Computed values

Co1 Ni1 Si2 (space group No. 4), [100] axis strained uniaxially by -1.2% by PET-OMAD-S (machine-learned potential) => strain energy 1.153 meV/atom, uniaxial stress (tension positive) -2.901 GPa
Al1 Ga5 P6 (space group No. 8), +4.5% (001) biaxial strain, out-of-plane dimension fixed by GFN1-xTB (tight binding) => strain energy 40.74 meV/atom, mean in-plane normal stress in the tension-positive convention 5.857 GPa
Al1 Ga2 P3 (space group No. 156), (11-20) biaxial strain, ε = -1% by MACE-MPA-0 (machine-learned potential) => strain energy 2.116 meV/atom, mean in-plane normal stress in the tension-positive convention -1.625 GPa
Al2 Ga1 In1 N4 (space group No. 121), sheared by +2.25% between the [100] and [001] axes by PBE => strain energy 2.549 meV/atom, tangential stress 2.996 GPa
cuprite (copper(I) oxide), (111) biaxial strain, ε = +1.2% by rigid-ion Morse (force field) => strain energy 1.221 meV/atom, mean in-plane normal stress in the tension-positive convention 1.310 GPa
Zr3SiO8 (space group P-43m), +3.6% uniaxial strain along [110], other dimensions held by r2SCAN => strain energy 14.86 meV/atom, uniaxial stress (tension positive) 11.91 GPa
NaLiSb2Se4 (space group Pmm2), +2% uniaxial strain along [001] by PBE => strain energy 0.765 meV/atom, uniaxial stress (tension positive) 0.464 GPa
CoCu3 (space group Pmmm), +3% biaxial strain in the (001) plane by PBEsol (remark: doubtful) => strain energy 19.41 meV/atom
Ga1 In1 N2 (space group No. 8), [010] axis strained uniaxially by +1% by PET-OMat-S (machine-learned potential) => strain energy 0.872 meV/atom, uniaxial stress (tension positive) 2.001 GPa
As3 In4 Sb1 (space group No. 8), [100] axis strained uniaxially by -1.6% by PBEsol => strain energy 1.895 meV/atom, uniaxial stress (tension positive) -1.233 GPa
Fe3 Mn1 (space group No. 221), (001) biaxial strain, ε = +1.5% by MACE-MPA-0 (machine-learned potential) => strain energy 2.781 meV/atom, mean in-plane normal stress in the tension-positive convention 2.585 GPa
Mo1 Ta1 W1 (space group No. 42), (001) biaxial strain, ε = +1.5% by EAM (force field) => strain energy 9.416 meV/atom, mean in-plane normal stress in the tension-positive convention 5.954 GPa
Al1 As3 Ga2 (space group No. 119), +3% (001) biaxial strain, out-of-plane dimension fixed by PBEsol+D3(BJ) => strain energy 20.02 meV/atom, mean in-plane normal stress in the tension-positive convention 4.506 GPa
zinc-blende SiGe, (110) biaxial strain, ε = -1.2% by PET-OMAD-S (machine-learned potential) => strain energy 3.197 meV/atom, mean in-plane normal stress in the tension-positive convention -2.000 GPa
Ba1 C1 Cl1 N1 Te1 (space group No. 11), (100) biaxial strain, ε = +1.2% by PET-OMat-S (machine-learned potential) => strain energy 0.512 meV/atom, mean in-plane normal stress in the tension-positive convention 0.237 GPa
Cd3 Mg3 Se1 Te5 (space group No. 156), (10-10) biaxial strain, ε = +2.4% by PET-MAD-S 1.6 (machine-learned potential) => strain energy 6.879 meV/atom, mean in-plane normal stress in the tension-positive convention 1.378 GPa
Bi1 Ge1 Sb1 Te4 (space group No. 3), (001) biaxial strain, ε = +1.2% by PBE => strain energy 1.073 meV/atom, mean in-plane normal stress in the tension-positive convention 0.457 GPa
As1 Ga1 In3 N3 (space group No. 156), +2% (11-20) biaxial strain, out-of-plane dimension fixed by PBEsol => strain energy 8.972 meV/atom, mean in-plane normal stress in the tension-positive convention 4.276 GPa
Al2 N3 Sc1 (space group No. 8), [100] axis strained uniaxially by -1.2% by PBE => strain energy 1.062 meV/atom, uniaxial stress (tension positive) -2.295 GPa
Al1 Bi1 Pd6 (space group No. 123), -1.5% [001] uniaxial strain, lateral dimensions fixed by PBEsol => strain energy 2.537 meV/atom, uniaxial stress (tension positive) -3.558 GPa
S1 Se1 W1, 2D slab, uniaxial Δa/a_0 = +4% at fixed transverse dimensions, with a the shortest lattice vector by Stillinger-Weber (force field) => strain energy 17.77 meV/atom, in-plane uniaxial stress (+ tensile, − compressive) 4.626 N/m
Ge2 Si3 Sn1 (space group No. 44), (001) biaxial strain, ε = -2.4% by GFN1-xTB (tight binding) => strain energy 9.361 meV/atom, mean in-plane normal stress in the tension-positive convention -2.603 GPa
Nb1 Si4 Ti1 (space group No. 22), (100) biaxial strain, ε = +0.5% by MACE-MPA-0 (machine-learned potential) => strain energy 0.922 meV/atom, mean in-plane normal stress in the tension-positive convention 2.016 GPa
Co6 Fe1 Mn1 (space group No. 123), [110] axis strained uniaxially by -1.6% by MACE-MPA-0 (machine-learned potential) => strain energy 1.481 meV/atom, uniaxial stress (tension positive) -2.821 GPa